Computed values

## ordered Mg0.25Cd0.5Zn0.25Te [Amm2]
PET-OMat-S (machine-learned potential) results
min. optical phonon freq. at Γ (imag. as negative): 29.20 1/cm
directionally averaged lattice thermal conductivity κ_L at 300 K: 4.552 W/mK
average lattice thermal conductivity of the isotopically pure crystal at 300 K: 4.638 W/mK

## Cs2TiF4Cl2 [C2/m]
PET-OMat-S (machine-learned potential) results
remark: doubtful: it relaxed to a cell whose proportions differ from the given one's by over 8%
min. optical phonon freq. at Γ (imag. as negative): 43.11 1/cm

## Sc2MoAl2Ga [C2/m], +3.6% shear, axes [010] and [100]
r2SCAN results
min. optical phonon freq. at Γ (imag. as negative): 129.1 1/cm

## NbPt2 [Fd-3m], cell parameters taken from NbCo2
PBEsol results
min. optical phonon freq. at Γ (imag. as negative): -98.22 1/cm